First-principles data

compound	symmetry	case	functional	Seebeck coefficient (1e+18 cm⁻³ doping, 600 K) [μV K⁻¹]	Seebeck coefficient (1e+19 cm⁻³ doping, 600 K) [μV K⁻¹]	Seebeck coefficient (1e+20 cm⁻³ doping, 600 K) [μV K⁻¹]	Seebeck coefficient (1e+21 cm⁻³ doping, 600 K) [μV K⁻¹]
RbSc(SO4)2	P-3m1	electrons	HSE06 with spin–orbit coupling	-645	-447	-252	-94